α-cristobalite SiO2(101) with a single-silanol surface concentration of 4.9 × 10¹⁴ cm⁻², reaction O-SiHCl2* + OH → O-SiCl2* + H2O (hydrogen abstraction by a radical; following O-H* + SiHCl3 → O-SiHCl2* + HCl; the grafted Si is bonded to one O of the surface), calculated in a cell of 1.63 square nanometers | transition-state theory on HSE06-D3(BJ)//r2SCAN+rVV10 with a ωB97M-V cluster correction (remark: not checked against measurements; a higher saddle may lie on the way; depends by tenths of an eV on whether the radical is hydrogen-bonded; depends on whether the radical takes a hydrogen bond; the saddle covers only a later part of the step) | log10 of the rate constant of crossing the barrier in s⁻¹ (from the start of the path, 100 °C): -6.7 | log10 of the rate constant of crossing the barrier in s⁻¹ (from the start of the path, 200 °C): -2.8 | log10 of the rate constant of crossing the barrier in s⁻¹ (from the start of the path, 300 °C): -0.2 | log10 of the rate constant of crossing the barrier in s⁻¹ (from the start of the path, 400 °C): 1.5
otherwise clean Ge(001)-2×1, reaction NH* → N* + H* (decomposition of an adsorbed fragment; the group's H moves to a surface Ge atom that is bonded to its site) bridging neighbouring atoms of two dimers in one row (Ge and Ge), 2.56 nm² cell | transition-state theory on r2SCAN+rVV10 (remark: this method missed its lab check on barriers; the surface rearranged as it relaxed) | log10 of the rate constant of crossing the barrier in s⁻¹ (300 °C): -6.1 | log10 of the rate constant of crossing the barrier in s⁻¹ (400 °C): -3.2 | log10 of the rate constant of crossing the barrier in s⁻¹ (500 °C): -1.1